Calculated properties

[rev-vdW-DF2] auricupride (AuCu3): DOS within ~0.4 eV of EF = 0.293 states/eV per atom
[OFR2] Cr3Si [Pm-3n], magnesium dopant on a silicon site (MgSi), 1 in 8: DOS within ~0.4 eV of EF = 0.668 states/eV per atom
[rev-vdW-DF2] Hf4CuZn3 [P4/mmm], neutral antisite copper on the hafnium sublattice (CuHf) (14-fold site), 32-atom cell: DOS within ~0.4 eV of EF = 0.703 states/eV per atom
[HSE12s] Ag8Ge [C2/m] (remark: doubtful): DOS within ~0.4 eV of EF = 0.218 states/eV per atom